Computed values

Compound & System & Method & Remark & Result \\
\hline
the gas-phase ligand exchange Mo(N(CH3)2)4 + BH3 → MoH(N(CH3)2)3 + BH2N(CH3)2 & - & ωB97M-V//ωB97X-D3(BJ) & - & Eckart tunneling factor at the highest transition state (100 °C, singlet path) 1; Eckart tunneling factor at the highest transition state (200 °C, singlet path) 1; Eckart tunneling factor at the highest transition state (300 °C, singlet path) 1; Eckart tunneling factor at the highest transition state (400 °C, singlet path) 1 \\
the gas-phase insertion NbH3Cp2 + SiH2 → NbH2(SiH3)Cp2 & - & ωB97M-V//ωB97X-D3(BJ) & - & Eckart tunneling factor at the highest transition state (100 °C) 1; Eckart tunneling factor at the highest transition state (200 °C) 1; Eckart tunneling factor at the highest transition state (300 °C) 1; Eckart tunneling factor at the highest transition state (400 °C) 1 \\
gas-phase abstraction reaction of H atoms with In(CH3)3 to give In(CH2)(CH3)2 and H2 & - & ωB97M-V//ωB97X-D3(BJ) & - & Eckart tunneling factor at the highest transition state (100 °C) 4.4; Eckart tunneling factor at the highest transition state (200 °C) 2.4; Eckart tunneling factor at the highest transition state (300 °C) 1.8; Eckart tunneling factor at the highest transition state (400 °C) 1.6 \\
oxidative addition reaction Ir(acac)(g) + SiH2Cl2(g) → Ir(SiH2Cl)(acac)Cl(g) & acac: acetylacetonate & ωB97M-V//ωB97X-D3(BJ) & - & Eckart tunneling factor at the highest transition state (100 °C) 1; Eckart tunneling factor at the highest transition state (200 °C) 1; Eckart tunneling factor at the highest transition state (300 °C) 1; Eckart tunneling factor at the highest transition state (400 °C) 1 \\
gas-phase reaction Mo(CO)5 + Si(NH2)(OSiH3)3 → MoH(NHSi(OSiH3)3)(CO)5 & second reactant: a molecular model of an amino group on oxide; surface modeled: silicon oxynitride & ωB97M-V//ωB97X-D3(BJ) & - & Eckart tunneling factor at the highest transition state (100 °C) 2.3; Eckart tunneling factor at the highest transition state (200 °C) 1.6; Eckart tunneling factor at the highest transition state (300 °C) 1.4; Eckart tunneling factor at the highest transition state (400 °C) 1.3 \\
abstraction reaction MoF5 + CH3 → MoF4 + CH3F in the gas phase & - & ωB97M-V//ωB97X-D3(BJ) & - & Eckart tunneling factor at the highest transition state (100 °C) 1.5; Eckart tunneling factor at the highest transition state (200 °C) 1.3; Eckart tunneling factor at the highest transition state (300 °C) 1.2; Eckart tunneling factor at the highest transition state (400 °C) 1.1 \\
the gas-phase reaction SiCl3(CH2CH2CH3) + SiH3OH → SiCl2(OSiH3)(CH2CH2CH3) + HCl & second reactant: a molecular model of a lone silanol, in its smallest model; surface modeled: silica & ωB97M-V//ωB97X-D3(BJ) & - & Eckart tunneling factor at the highest transition state (100 °C) 1; Eckart tunneling factor at the highest transition state (200 °C) 1; Eckart tunneling factor at the highest transition state (300 °C) 1; Eckart tunneling factor at the highest transition state (400 °C) 1 \\
vapor-phase oxidative addition (OA) step PtCl2(CO)2 + SiH2Cl2 → Pt(SiH2Cl)Cl3(CO)2 & - & ωB97M-V//ωB97X-D3(BJ) & - & Eckart tunneling factor at the highest transition state (100 °C) 1; Eckart tunneling factor at the highest transition state (200 °C) 1; Eckart tunneling factor at the highest transition state (300 °C) 1; Eckart tunneling factor at the highest transition state (400 °C) 1 \\
the gas-phase ligand exchange TiBr4 + Zn(C2H5)2 → Ti(C2H5)Br3 + Zn(C2H5)Br & - & ωB97M-V//ωB97X-D3(BJ) & - & Eckart tunneling factor at the highest transition state (100 °C) 1; Eckart tunneling factor at the highest transition state (200 °C) 1; Eckart tunneling factor at the highest transition state (300 °C) 1; Eckart tunneling factor at the highest transition state (400 °C) 1 \\
vapor-phase ligand metathesis of SiH3N(CH3)2 with Al(CH3)2Cl giving SiH2ClN(CH3)2 and AlH(CH3)2 & - & ωB97M-V//ωB97X-D3(BJ) & - & Eckart tunneling factor at the highest transition state (100 °C) 1; Eckart tunneling factor at the highest transition state (200 °C) 1; Eckart tunneling factor at the highest transition state (300 °C) 1; Eckart tunneling factor at the highest transition state (400 °C) 1 \\
gas-phase reaction SiCl(CH3)3 + Si(CH3)(OSiH3)3 → Si(CH3)4 + SiCl(OSiH3)3 & second reactant: a molecular model of a methyl; surface modeled: a low-k organosilicate & ωB97M-V//ωB97X-D3(BJ) & another of the model's groups binds in the highest saddle, which may lie too low & Eckart tunneling factor at the highest transition state (100 °C) 1; Eckart tunneling factor at the highest transition state (200 °C) 1; Eckart tunneling factor at the highest transition state (300 °C) 1; Eckart tunneling factor at the highest transition state (400 °C) 1 \\
the gas-phase abstraction ZrCl4 + CH3 → ZrCl3 + CH3Cl & - & ωB97M-V//ωB97X-D3(BJ) & - & Eckart tunneling factor at the highest transition state (100 °C) 1; Eckart tunneling factor at the highest transition state (200 °C) 1; Eckart tunneling factor at the highest transition state (300 °C) 1; Eckart tunneling factor at the highest transition state (400 °C) 1 \\
gas-phase reaction CH3C(O)OH + Si(NH2)(OSiH3)3 → NH3 + Si(OSiH3)3(OC(O)(CH3)) & second reactant: a molecular model of an amino group on oxide; surface modeled: silicon oxynitride & ωB97M-V//ωB97X-D3(BJ) & - & Eckart tunneling factor at the highest transition state (100 °C) 1; Eckart tunneling factor at the highest transition state (200 °C) 1; Eckart tunneling factor at the highest transition state (300 °C) 1; Eckart tunneling factor at the highest transition state (400 °C) 1 \\
the gas-phase reaction Si(CH3)2(N(CH3)2)2 + HOSiH2OSiH2OH → Si(CH3)2(N(CH3)2)(OSiH2OSiH2OH) + HN(CH3)2 & path: proton relay through the neighboring OH; second reactant: a molecular model of a pair of neighbouring silanols; surface modeled: silica & ωB97M-V//ωB97X-D3(BJ) & - & Eckart tunneling factor at the highest transition state (100 °C) 1; Eckart tunneling factor at the highest transition state (200 °C) 1; Eckart tunneling factor at the highest transition state (300 °C) 1; Eckart tunneling factor at the highest transition state (400 °C) 1 \\
reaction SiH3N(CH3)2(g) + SiH2Cl2(g) → CH3N(CH3)SiH2SiHCl2(g) + H2(g) & - & ωB97M-V//ωB97X-D3(BJ) & - & Eckart tunneling factor at the highest transition state (100 °C) 2.6; Eckart tunneling factor at the highest transition state (200 °C) 1.7; Eckart tunneling factor at the highest transition state (300 °C) 1.4; Eckart tunneling factor at the highest transition state (400 °C) 1.3 \\
vapor-phase ligand metathesis of SiH(CH3)3 with Zn(C2H5)2 giving SiH(CH2CH3)(CH3)2 and Zn(C2H5)(CH3) & - & ωB97M-V//ωB97X-D3(BJ) & - & Eckart tunneling factor at the highest transition state (100 °C) 1; Eckart tunneling factor at the highest transition state (200 °C) 1; Eckart tunneling factor at the highest transition state (300 °C) 1; Eckart tunneling factor at the highest transition state (400 °C) 1 \\
reaction BCl3(g) + SiH2Cl2(g) → BCl2SiHCl2(g) + HCl(g) & - & ωB97M-V//ωB97X-D3(BJ) & - & Eckart tunneling factor at the highest transition state (100 °C) 1.8; Eckart tunneling factor at the highest transition state (200 °C) 1.4; Eckart tunneling factor at the highest transition state (300 °C) 1.3; Eckart tunneling factor at the highest transition state (400 °C) 1.2 \\
gas-phase reaction MoOCl4 + Si(OCH3)(OSiH3)3 → MoO(CH3O)Cl3 + SiCl(OSiH3)3 & second reactant: a molecular model of a methoxy group; surface modeled: silica & ωB97M-V//ωB97X-D3(BJ) & - & Eckart tunneling factor at the highest transition state (100 °C) 1; Eckart tunneling factor at the highest transition state (200 °C) 1; Eckart tunneling factor at the highest transition state (300 °C) 1; Eckart tunneling factor at the highest transition state (400 °C) 1 \\
reaction Ga(CH3)3(g) + Si2H6(g) → Ga(SiH3)(CH3)2(g) + SiH3CH3(g) & - & ωB97M-V//ωB97X-D3(BJ) & - & Eckart tunneling factor at the highest transition state (100 °C) 1.1; Eckart tunneling factor at the highest transition state (200 °C) 1; Eckart tunneling factor at the highest transition state (300 °C) 1; Eckart tunneling factor at the highest transition state (400 °C) 1 \\
gas-phase reaction SiBr4 + HI → SiBr3I + HBr & - & ωB97M-V//ωB97X-D3(BJ) & - & Eckart tunneling factor at the highest transition state (100 °C) 1.3; Eckart tunneling factor at the highest transition state (200 °C) 1.2; Eckart tunneling factor at the highest transition state (300 °C) 1.1; Eckart tunneling factor at the highest transition state (400 °C) 1.1 \\
gas-phase reaction SiH2Cl2 + (CH3)2NNH2 → SiH2ClNHN(CH3)2 + HCl & - & ωB97M-V//ωB97X-D3(BJ) & - & Eckart tunneling factor at the highest transition state (100 °C) 1; Eckart tunneling factor at the highest transition state (200 °C) 1; Eckart tunneling factor at the highest transition state (300 °C) 1; Eckart tunneling factor at the highest transition state (400 °C) 1 \\
gas-phase reaction WF6 + HOSiH2OSiH2OH → W(OSiH2OSiH2OH)F5 + HF & path: proton relay through the neighboring OH; second reactant: a molecular model of a pair of neighbouring silanols; surface modeled: silica & ωB97M-V//ωB97X-D3(BJ) & - & Eckart tunneling factor at the highest transition state (100 °C) 1.1; Eckart tunneling factor at the highest transition state (200 °C) 1; Eckart tunneling factor at the highest transition state (300 °C) 1; Eckart tunneling factor at the highest transition state (400 °C) 1 \\
vapor-phase ligand metathesis of SiH2I2 with Zn(C2H5)2 giving SiHI2CH2CH3 and ZnH(C2H5) & - & ωB97M-V//ωB97X-D3(BJ) & - & Eckart tunneling factor at the highest transition state (100 °C) 1; Eckart tunneling factor at the highest transition state (200 °C) 1; Eckart tunneling factor at the highest transition state (300 °C) 1; Eckart tunneling factor at the highest transition state (400 °C) 1 \\
vapor-phase ligand metathesis of RhF6 with AlCl3 giving RhClF5 and AlCl2F & - & ωB97M-V//ωB97X-D3(BJ) & - & Eckart tunneling factor at the highest transition state (100 °C) 1; Eckart tunneling factor at the highest transition state (200 °C) 1; Eckart tunneling factor at the highest transition state (300 °C) 1; Eckart tunneling factor at the highest transition state (400 °C) 1 \\